DFT results

hydroxylated (101) face of α-cristobalite SiO$_{2}$ with 4.9 OH nm⁻² present as single silanols, band of the O-H stretch of weakly hydrogen-bonded OH bonded to Hf and Si (mixed with the O-H stretch of hydrogen-bonded OH bonded to Si; one mode per cell) at the reacting site after the step O-HfCl3* + Me2NNH2 → O-HfCl2(NHNMe2)* + HCl (earlier: HfCl4 binds at O-H and loses Cl as HCl), 1.6 nm² supercell; DFT (PBEsol) (remark: the product may have lower forms); mean length of the stretching bonds: 0.981 Å